When the reaction Hf-O + H2O → Hf-OH + H-O of one molecule with one Hf-O bond in amorphous HfAl2O5 (at one 2 Å bond picked as typical, with the attacked Hf bonded to 7 O, and the leaving O to 1 Al and 2 Hf at angles of 103° and 121° to the bond) is calculated with r2SCAN on r2SCAN+rVV10 geometries (remark: barely checked against measurements; a learned potential made the glass; other bonds change too; probably about 0.2 eV too low, to judge by coupled cluster on molecules; the search is unsure in glasses with a metal; the attacked bond doesn't fully break), the saddle-point energy (isolated molecule + pristine glass taken as zero) is 1.41 eV and the barrier to reaction from the molecule's energetically most favourable state beside the bond is 1.08 eV.

We ran r2SCAN+rVV10 on single Sb atom on freestanding pristine monolayer 1T-PtS<sub>2</sub> (at the energy maximum along the penetration reaction coordinate) and found that its energy required to deform the sheet is 7.32 eV.

When AlMe2Cl adsorbed on TiN(111), with a full layer of O in the places of the next N, and H on one O in three (undissociated, 1.08 molecules/nm²) is calculated with r2SCAN+rVV10 (remark: an idealized termination), the closest bonding distance of adsorbate Al to surface O is 1.87 Å, the shortest H···Cl hydrogen-bond distance (surface O-H donor) is 1.94 Å, the largest adsorption-induced change in Al-Cl bond length is 0.107 Å and the largest adsorption-induced change in Al-C bond length is 0.036 Å.

When the reaction PH3 → PH2* + H* (with the H going to the surface's O, opening one of the surface's Si-O bonds) on amorphous SiO2 with 4.1 OH per nm² (1.45 nm² cell) is calculated with r2SCAN+rVV10 (remark: this method missed its lab check on barriers; one patch of a glass that a learned potential made; the slab has a lower form), the activation barrier from the adsorbed state is 2.40 eV and the transition-state level, with the zero of energy at the separated reactants is 1.92 eV.